Simulation summary

We ran HSE06 on the Fe(Ni) defect in trigonal NiAgCu2Al6 (P3m1) (1 in every 4 substituted) and found that its substitution energy E_sub is 1.45 eV.

We ran vdW-DF-C09 on the Ge(P) defect (site 2 of 4) in triclinic In5AlP4Sb2 (P1) (1 in every 8 substituted) (remark: doubtful: it includes the strain energy of another functional's geometry) and found that its substitution energy E_sub is 1.06 eV.

When the O(C) defect (next to 4 Hf and 2 Zr) in tetragonal HfZr2C3 (I4/mmm) (1 in every 15 substituted) is calculated with r2SCAN (remark: doubtful), the substitution energy E_sub is -4.33 eV.

We ran SevenNet-0 (machine-learned potential) on Sb substituting for Sn in SnGe3 (I-42d) (1 in 8) and found that its substitution energy E_sub is 0.14 eV.

We ran HSE06 on the Hf(Nb) defect in orthorhombic TiTaNbMo6 (Fmm2) (1 in every 4 substituted) (remark: doubtful: it includes the strain energy of another functional's geometry) and found that its substitution energy E_sub is 0.71 eV.

When Ru substituting for Zr in Al4Zr2C5 (R-3m) (1 in 8) is calculated with AM05 (remark: doubtful: it includes the strain energy of another functional's geometry), the substitution energy E_sub is 4.02 eV.

We ran rMS-RPBEl on Ta substituting for Mo in Al2MoO6 (P42/mnm) (1 in 4) and found that its substitution energy E_sub is -1.82 eV.

When Ta substituting for Zr (next to 6 Se) in Zr2TiS2Se4 (P3m1) (1 in 8) is calculated with rev-vdW-DF2 (remark: doubtful: it includes the strain energy of another functional's geometry), the substitution energy E_sub is 1.56 eV.

When the O(F) defect (site 1 of 5) in monoclinic NaHf2VF11 (C2/m) (1 in every 22 substituted) is calculated with PBEsol, the substitution energy E_sub is 0.24 eV.

When the In(Al) defect (site 3 of 4) in monoclinic TiNi2Al5 (P2/m) (1 in every 20 substituted) is calculated with LDA (remark: doubtful: it includes the strain energy of another functional's geometry), the substitution energy E_sub is 0.90 eV.

We ran BLYP on the Zn(Ni) defect in cubic AuNiBi (F-43m) (1 in every 8 substituted) (remark: doubtful: it includes the strain energy of another functional's geometry) and found that its substitution energy E_sub is -0.37 eV.

When the As(Ge) defect in orthorhombic Ba5Ge2Bi (Fmmm) (1 in every 8 substituted) is calculated with r2SCAN, the substitution energy E_sub is -1.49 eV.

When Pb substituting for Bi in Ti6ZnBi (Pm-3) (1 in 4) is calculated with HSE06, the substitution energy E_sub is 0.16 eV.

When the Sb(Te) defect in tetragonal Li2MgGeTe4 (I-4) (1 in every 16 substituted) is calculated with PET-OMat-S (machine-learned potential), the substitution energy E_sub is 1.68 eV.

When N substituting for Si in Ra2Si (Fm-3m) (1 in 8) is calculated with r2SCAN, the substitution energy E_sub is 1.74 eV.

We ran WC on the K(Sr) defect in monoclinic SrWO4 (C2/c) (1 in every 4 substituted) (remark: doubtful: it includes the strain energy of another functional's geometry) and found that its substitution energy E_sub is 5.51 eV.

We ran TPSS on the B(P) defect in hexagonal MgNiP (P63/mmc) (1 in every 8 substituted) (remark: doubtful: it includes the strain energy of another functional's geometry) and found that its substitution energy E_sub is 1.90 eV.

When the Se(Cl) defect (1-fold site) in monoclinic Rb2PdHg2Cl8 (C2/m) (1 in every 16 substituted) is calculated with r2SCAN, the substitution energy E_sub is 1.74 eV.

We ran HSE06 on Ta substituting for Ca (next to 3 Ga, 7 In and 3 Pt) in Ca2Pt2In3Ga (Cm) (1 in 8) and found that its substitution energy E_sub is 2.90 eV.

We ran r2SCAN on the Zn(Fe) defect (site 2 of 4) in monoclinic Y3TiFe8 (Cm) (1 in every 24 substituted) (remark: doubtful) and found that its substitution energy E_sub is -0.19 eV.

When W substituting for Sc (5-fold site) in Sc8Ru2Al (Cm) (1 in 24) is calculated with HSE06, the substitution energy E_sub is 2.20 eV.

We ran MS1 on Bi substituting for Si (site 2 of 2) in Co6Hf2ZrSi6 (Fmmm) (1 in 18) (remark: doubtful: it includes the strain energy of another functional's geometry) and found that its substitution energy E_sub is 3.89 eV.

We ran r2SCAN on V substituting for Ti (site 2 of 2) in TiSiC2 (R3m) (1 in 8) and found that its substitution energy E_sub is 0.82 eV.

When Ga substituting for Si (site 1 of 2) in Hf2MoPtSi2 (Pmc21) (1 in 8) is calculated with PBEsol, the substitution energy E_sub is 0.94 eV.

We ran PBEsol on Y substituting for Pu in PuH3 (P63/mmc) (1 in 6) (remark: not the ground state) and found that its substitution energy E_sub is -0.95 eV.

We ran r2SCAN on Mg substituting for Au in Ag3AuSe2 (I4132) (1 in 4) and found that its substitution energy E_sub is -0.45 eV.

When Gd substituting for Y in Y2TaPt9 (P4/mmm) (1 in 4) is calculated with PBEsol, the substitution energy E_sub is 0.17 eV.

When the Hg(Zn) defect in ilmenite-type ZnTiO3 (R-3) (1 in every 8 substituted) is calculated with HSE06, the substitution energy E_sub is 3.27 eV.

When S substituting for N (next to 3 Hf and 3 Zr) in Hf3ZrC3N (Cm) (1 in 6) is calculated with HSE06, the substitution energy E_sub is 1.49 eV.

We ran GAM on the Si(P) defect (next to 3 B and 1 Ga) in trigonal GaB2P2Sb (P3m1) (1 in every 8 substituted) and found that its substitution energy E_sub is 0.25 eV.

We ran MACE-MPA-0 (machine-learned potential) on the Ge(Fe) defect in tetragonal FePt2Ni (P4/mmm) (1 in every 8 substituted) and found that its substitution energy E_sub is -0.19 eV.

When the As(N) defect in hexagonal ordered Ti2Sn0.5Si0.5N (P-6m2) (1 in every 8 substituted) is calculated with LDA (remark: doubtful: it includes the strain energy of another functional's geometry), the substitution energy E_sub is 5.08 eV.